Crystal & Space group & Functional & Result \\
\hline
AlGa3N3Sb & Cm & optB88-vdW & density of states within about 0.2 eV of the Fermi level 0.188 states/eV per atom \\
Ba2S3 & Cmc21 & r²SCAN & volume 29.9 Å³/atom \\